When the F$_{\mathrm{i}}$ defect in CoAl in Pm-3m (under 1 bar each of HF and H2, if no compound forms) is calculated with RPBE on rescaled r2SCAN geometries (remark: not checked against measurements; run without spin, though r2SCAN would give the crystal moments), the log10 of the equilibrium concentration of dissolved F in atoms per host atom at 100 °C is -60.6, the log10 of the equilibrium concentration of dissolved F in atoms per host atom at 400 °C is -35.4 and the log10 of the equilibrium concentration of dissolved F in atoms per host atom at 800 °C is -23.6.
We ran r²SCAN on an O atom (neighbours Zn at 1.99 Å (which has 4 O), Zn at 2.00 Å (4 O), In at 2.10 Å (4 O), In at 2.21 Å (4 O); 2.78 Å from the defect) at an O vacancy (charge +1; the missing O was bonded to 2 In and 1 Zn; nearest metals In at 2.0 Å, Zn at 2.1 Å, In at 2.2 Å, Ga at 3.5 Å and In at 3.5 Å) in amorphous oxide with a metal composition of In:Ga:Zn = 4:2:3 (remark: a learned potential made the glass; it may ionize in a larger cell; this form is never the stable one in HSE06) and found that its spin-up minus spin-down s-electron count in the atomic PAW sphere is 0.015 electrons and its p-orbital spin population in the atom's PAW sphere is 0.082 electrons.
When wurtzite GaN doped with 16.7% Lu on the cation sites ((0001) film at +2% biaxial strain, one quasi-random Ga40Lu8N48 cell) is calculated with r²SCAN (remark: not checked against measurements), the c-axis longitudinal acoustic velocity with piezoelectric stiffening is 6.48 km s⁻¹.
When the reaction O-[C3H9Si]* + Hf(OiPr)4 → O-Hf(OiPr)3* + [C3H9Si]OiPr (Hf(OiPr)4 = tetraisopropoxohafnium) at a full inhibitor layer of (dimethylamino)trimethylsilane (bound by SiMe3(NMe2) + H* → SiC3H9* + C2H7N; 2.8 per nm²), less one molecule per cell, on amorphous SiO2 with 4.1 OH per nm² (1.45 nm² cell, gas at 10 Pa) is calculated with transition-state theory on rev-vdW-DF2//r2SCAN+rVV10 (remark: not checked against measurements; crowded by its periodic images; from a constrained structure, not a true saddle; one patch of a glass that a learned potential made; the slab has a lower form; the top may be a constrained point on the way into the layer; with estimated vibrations), the log10 k$_{fwd}$ (k$_{fwd}$ in s⁻¹, adsorbed reactant) at 250 °C is 4.3.
When Bi on C's site in C in Fd-3m (charge +1) is calculated with PBEsol (partly with r2SCAN force constants) + T-matrix (remark: not checked against measurements; from a small supercell, whose images affect the defect strongly), the phonon-scattering resonance frequency f$_{res}$ is 4.8 THz.
When the reaction GeH3CH3(g) → GeH2CH3* + H* (dissociative adsorption) at the two atoms of one dimer (bare Si and bare Si) on H-terminated Si(001)-(2×1) except at the reaction site (2.36 nm² cell) is calculated with r2SCAN+rVV10 (remark: this method missed its lab check on barriers), the E$_a$ from the adsorbed state is 0.29 eV, the TS energy vs. separated reactants is -0.22 eV and the reverse barrier is 2.35 eV.
When monolayer GaS on a polar monolayer of CuInP2S6 (√3×√3 on 1×1 cells, rotated by 30°, the polar layer strained to fit, the polar layer's dipole away from GaS, which lies on its side without the Cu) is calculated with optB86b-vdW (remark: not checked against measurements), the valence band discontinuity (E$_v$ of GaS minus E$_v$ of the polar layer) is 0.158 eV, the valence band edge E$_v$ of GaS referenced to the vacuum level beneath the polar layer is -5.915 eV, the conduction band offset ΔE$_c$ (GaS minus polar layer) is 1.136 eV and the GaS CBM referenced to the vacuum level on the polar-layer side is -3.474 eV.
We ran rev-vdW-DF2 on the elementary step Al(CH$_3$)Cl* + * → AlCl* + CH$_3$* on Ni(111) (remark: this method puts whole depositions too far uphill) and found that its reaction energy E$_{rxn}$, non-interacting separate adsorbates is -0.16 eV.